Calculated properties

rhombohedral Ta₂W₄Mo (R3̄m), +1.2% uniaxial strain parallel to [0001] by SCAN+rVV10 => density of states within about 0.2 eV of the Fermi level 0.373 states/eV per atom
A15 V3Ir (Pm-3n) by r2SCAN meta-GGA (remark: doubtful) => density of states within about 0.2 eV of the Fermi level 0.597 states/eV per atom